{"compound": "2H-YCuO2", "space_group": "P63/mmc", "method": "r²SCAN", "highest phonon frequency [cm-1]": 733, "mean phonon frequency [cm-1]": 303, "Debye temperature of the mean phonon frequency [K]": 581, "widest phonon gap [cm-1]": 126, "zero point energy [meV/atom]": 56.3, "isochoric specific heat at 298 K [J/(g K)]": 0.439}
{"compound": "Sb3O4Cl", "space_group": "No. 13", "method": "r²SCAN", "highest phonon frequency [cm-1]": 770, "highest longitudinal phonon frequency at gamma [cm-1]": 770, "mean phonon frequency [cm-1]": 271, "Debye temperature of the mean phonon frequency [K]": 520, "widest phonon gap [cm-1]": 15, "zero point energy [meV/atom]": 50.4}
{"compound": "Ba2YWO6", "space_group": "No. 84", "method": "r2SCAN+U", "highest phonon frequency [cm-1]": 813, "mean phonon frequency [cm-1]": 280, "Debye temperature of the mean phonon frequency [K]": 537, "widest phonon gap [cm-1]": 99, "zero point energy [meV/atom]": 52.1, "isochoric specific heat at 298 K [J/(g K)]": 0.323}
{"compound": "Ca3Ta2O8", "space_group": "C2/c", "method": "r²SCAN", "highest phonon frequency [cm-1]": 793, "mean phonon frequency [cm-1]": 349, "Debye temperature of the mean phonon frequency [K]": 669, "widest phonon gap [cm-1]": 0, "zero point energy [meV/atom]": 64.9, "isochoric specific heat at 298 K [J/(g K)]": 0.410}
{"compound": "Rb2UO4", "space_group": "No. 139", "method": "r²SCAN", "highest phonon frequency [cm-1]": 780, "highest longitudinal phonon frequency at gamma [cm-1]": 766, "mean phonon frequency [cm-1]": 240, "Debye temperature of the mean phonon frequency [K]": 460, "widest phonon gap [cm-1]": 8, "zero point energy [meV/atom]": 44.6}
{"compound": "U(PO4)Cl", "space_group": "Cmcm", "method": "r2SCAN+U", "highest phonon frequency [cm-1]": 1211, "highest longitudinal phonon frequency at gamma [cm-1]": 1204, "mean phonon frequency [cm-1]": 407, "Debye temperature of the mean phonon frequency [K]": 781, "widest phonon gap [cm-1]": 264, "zero point energy [meV/atom]": 75.7}
{"compound": "BaNbF7", "space_group": "No. 11", "method": "r²SCAN", "highest phonon frequency [cm-1]": 671, "highest longitudinal phonon frequency at gamma [cm-1]": 671, "mean phonon frequency [cm-1]": 279, "Debye temperature of the mean phonon frequency [K]": 536, "widest phonon gap [cm-1]": 39, "zero point energy [meV/atom]": 52.0}
{"compound": "rhombohedral ScF3", "space_group": "No. 167", "method": "r²SCAN", "highest phonon frequency [cm-1]": 671, "highest longitudinal phonon frequency at gamma [cm-1]": 671, "mean phonon frequency [cm-1]": 278, "Debye temperature of the mean phonon frequency [K]": 534, "widest phonon gap [cm-1]": 110, "zero point energy [meV/atom]": 51.8}
{"compound": "AgHgCl4", "space_group": "No. 14", "method": "r2SCAN+rVV10", "remark": "may be too low, without LO-TO splitting", "highest phonon frequency [cm-1]": 339}
{"compound": "BaAsF5", "space_group": "No. 2", "method": "r²SCAN", "highest phonon frequency [cm-1]": 644, "highest longitudinal phonon frequency at gamma [cm-1]": 641, "mean phonon frequency [cm-1]": 232, "Debye temperature of the mean phonon frequency [K]": 446, "widest phonon gap [cm-1]": 115, "zero point energy [meV/atom]": 43.2}
{"compound": "Fr3Mn2I8", "space_group": "No. 166", "method": "r2SCAN+U+rVV10", "remark": "has imaginary modes; may be too low, without LO-TO splitting", "highest phonon frequency [cm-1]": 222}
{"compound": "Y6Al2O", "space_group": "No. 225", "method": "r²SCAN", "highest phonon frequency [cm-1]": 357, "mean phonon frequency [cm-1]": 155, "Debye temperature of the mean phonon frequency [K]": 298, "widest phonon gap [cm-1]": 114, "zero point energy [meV/atom]": 28.9, "isochoric specific heat at 298 K [J/(g K)]": 0.352}
{"compound": "Ge2SeS", "space_group": "No. 11", "method": "r2SCAN+rVV10", "highest phonon frequency [cm-1]": 318, "highest longitudinal phonon frequency at gamma [cm-1]": 317, "mean phonon frequency [cm-1]": 157, "Debye temperature of the mean phonon frequency [K]": 302, "widest phonon gap [cm-1]": 34, "zero point energy [meV/atom]": 29.3}
{"compound": "Sr5Co2N4", "space_group": "No. 130", "method": "r²SCAN", "highest phonon frequency [cm-1]": 718, "highest longitudinal phonon frequency at gamma [cm-1]": 718, "mean phonon frequency [cm-1]": 234, "Debye temperature of the mean phonon frequency [K]": 448, "widest phonon gap [cm-1]": 247, "zero point energy [meV/atom]": 43.4}
{"compound": "CoSnO3", "space_group": "R3c", "method": "r2SCAN+U", "highest phonon frequency [cm-1]": 696, "mean phonon frequency [cm-1]": 350, "Debye temperature of the mean phonon frequency [K]": 672, "widest phonon gap [cm-1]": 28, "zero point energy [meV/atom]": 65.2, "isochoric specific heat at 298 K [J/(g K)]": 0.428}
{"compound": "BiIn2Te4", "space_group": "No. 126", "method": "r2SCAN+rVV10", "highest phonon frequency [cm-1]": 197, "mean phonon frequency [cm-1]": 97, "Debye temperature of the mean phonon frequency [K]": 187, "widest phonon gap [cm-1]": 0, "zero point energy [meV/atom]": 18.1, "isochoric specific heat at 298 K [J/(g K)]": 0.180}
{"compound": "Ag4CuF7", "space_group": "C2/m", "method": "r²SCAN", "remark": "has imaginary modes; may be too low, without LO-TO splitting", "highest phonon frequency [cm-1]": 551}
{"compound": "C2H6AlBr3Te", "space_group": "No. 57", "method": "r2SCAN+rVV10", "highest phonon frequency [cm-1]": 3180, "mean phonon frequency [cm-1]": 889, "Debye temperature of the mean phonon frequency [K]": 1705, "widest phonon gap [cm-1]": 1584, "zero point energy [meV/atom]": 165.3, "isochoric specific heat at 298 K [J/(g K)]": 0.438}
{"compound": "LaPdIn2", "space_group": "Cmcm", "method": "r²SCAN", "highest phonon frequency [cm-1]": 164, "mean phonon frequency [cm-1]": 102, "Debye temperature of the mean phonon frequency [K]": 195, "widest phonon gap [cm-1]": 0, "zero point energy [meV/atom]": 18.9, "isochoric specific heat at 298 K [J/(g K)]": 0.205}
{"compound": "chalcopyrite ZnSnN2", "method": "r²SCAN", "highest phonon frequency [cm-1]": 690, "highest longitudinal phonon frequency at gamma [cm-1]": 686, "mean phonon frequency [cm-1]": 358, "Debye temperature of the mean phonon frequency [K]": 686, "widest phonon gap [cm-1]": 165, "zero point energy [meV/atom]": 66.5}
{"compound": "CaBi2S4", "space_group": "No. 62", "method": "r2SCAN+rVV10", "highest phonon frequency [cm-1]": 303, "highest longitudinal phonon frequency at gamma [cm-1]": 303, "mean phonon frequency [cm-1]": 159, "Debye temperature of the mean phonon frequency [K]": 305, "widest phonon gap [cm-1]": 0, "zero point energy [meV/atom]": 29.6}
{"compound": "BaMnSe2", "space_group": "P21/c", "method": "r2SCAN+rVV10", "highest phonon frequency [cm-1]": 268, "highest longitudinal phonon frequency at gamma [cm-1]": 268, "mean phonon frequency [cm-1]": 125, "Debye temperature of the mean phonon frequency [K]": 239, "widest phonon gap [cm-1]": 10, "zero point energy [meV/atom]": 23.2}
{"compound": "BaMgSi", "space_group": "No. 62", "method": "r²SCAN", "remark": "may be too low, without LO-TO splitting", "highest phonon frequency [cm-1]": 275}
{"compound": "BaZn2(BO3)2", "space_group": "No. 19", "method": "r²SCAN", "highest phonon frequency [cm-1]": 1410, "highest longitudinal phonon frequency at gamma [cm-1]": 1410, "mean phonon frequency [cm-1]": 469, "Debye temperature of the mean phonon frequency [K]": 900, "widest phonon gap [cm-1]": 216, "zero point energy [meV/atom]": 87.2}